Within r²SCAN, TiCo2AsP (P-3m1) (SL with (m, n) = (2, 2)) is found to have a formation energy of -0.62 eV/atom.
CdTeSe2 (C2/m) was studied in SevenNet-0 (machine-learned potential), where its formation energy equals -0.23 eV/atom.
TiCoB3 (Cmcm) was studied in r²SCAN+rVV10, where its formation energy equals -0.77 eV/atom.
V4MnCrAl2 (Pmmm) (2 + 2 superlattice) was studied in r²SCAN, where its formation energy equals -0.10 eV/atom.
Within PET-MAD-S 1.6+D3(BJ) (machine-learned potential), SiGeSe2S2 (P1) (SL with (m, n) = (1, 1)) is found to have a formation energy of -0.53 eV/atom.
Ag2BiSb (Pmma) (SL with (m, n) = (1, 1)) was studied in r²SCAN, where its formation energy equals 0.12 eV/atom.
Within LDA, D022 NbAl3 (I4/mmm) (remark: doubtful: it includes the strain energy of another functional's geometry) is found to have a formation energy of -0.44 eV/atom.
Co4Fe (R-3m) was studied in MACE-MPA-0 (machine-learned potential), where its formation energy equals 0.05 eV/atom.
SrAuSi (P-6m2) was studied in HSE06 (remark: doubtful: it includes the strain energy of another functional's geometry), where its formation energy equals -0.60 eV/atom.
ScTiCuAl3 (P-6m2) (SL with (m, n) = (2, 2)) was studied in OFR2, where its formation energy equals -0.39 eV/atom.
A nanosheet of GaAlSeS was studied in PET-MAD-S 1.6+D3(BJ) (machine-learned potential), where its formation energy equals -0.82 eV/atom.
Ni2C (P63/mmc) was studied in HSE06 (remark: doubtful: it includes the strain energy of another functional's geometry), where its formation energy equals 0.33 eV/atom.
Within MACE-MPA-0 (machine-learned potential), TaFe4Zn (F-43m) is found to have a formation energy of -0.10 eV/atom.
Within WC, Y2N (P63mc) (remark: doubtful: it includes the strain energy of another functional's geometry) is found to have a formation energy of -1.34 eV/atom.
VWIr4 (P2/m) (SL with (m, n) = (1, 1)) was studied in PET-OMAD-S (machine-learned potential), where its formation energy equals -0.32 eV/atom.
Mn2CoGa (F-43m) was studied in PET-OMat-S (machine-learned potential), where its formation energy equals -0.15 eV/atom.